According to r2SCAN + SOC, V2CoSi (Ama2, #40) has a Co orbital moment for magnetization along the b axis of 0.034 μ_B.